Computed values

* MnPdNiGa (space group I-4m2): DFT-LDA density of states within about 0.4 eV of the Fermi energy 0.590 states/eV per atom, DOS spin polarization near EF -24.06 %, largest local spin magnetic moment μ_spin 3.372 Bohr magnetons
* Hf3Ta4NbC8 (space group P2/m), Si_{C} center (next to 3 Hf, 1 Nb and 2 Ta), substitution level 1/16: BEEF-vdW density of states within about 0.4 eV of the Fermi energy 0.287 states/eV per atom
* Ti2Mo2CN3 (space group P3m1), Nb_{Ti} center (next to 3 C and 3 N), substitution level 1/8: r2SCAN meta-GGA (remark: doubtful: the cells may differ in a second way, such as a distortion that only some of them made, so their differences needn't come from the stated change) density of states within about 0.4 eV of the Fermi energy 0.344 states/eV per atom, DOS spin polarization near EF -7.80 %, net magnetic moment of the simulation cell (spin only) 3.018 Bohr magnetons
* Pd3B (space group Pnma), Cu_{Pd} center (13-fold site), substitution level 1/24: HSE06 hybrid DFT density of states within about 0.4 eV of the Fermi energy 0.282 states/eV per atom
* Ru3IrCu2Al6 (space group P4mm): DFT (PBEsol) density of states within about 0.4 eV of the Fermi energy 0.427 states/eV per atom
* WRh3 (space group P6_3/mmc), Sc_{W} center, substitution level 1/6: OFR2 density of states within about 0.4 eV of the Fermi energy 0.675 states/eV per atom
* La4PoTe3 (space group Pm-3m), neutral V_{La} center (next to 6 Te), 32-atom supercell: r2SCAN+SOC density of states within about 0.4 eV of the Fermi energy 0.653 states/eV per atom
* HfRhPtAl (space group I-4m2): AM05 density of states within about 0.4 eV of the Fermi energy 0.368 states/eV per atom